Computed values

Task: estimate the r²SCAN+rVV10 result for Nb2O5–TiO2 glass (66.7 mol% Nb2O5, 33.3 mol% TiO2) (remark: a learned potential made the glass).
Answer: cation coordination number (mean) 5.628, average bond length 1.955 Å and E_form -2.916 eV/atom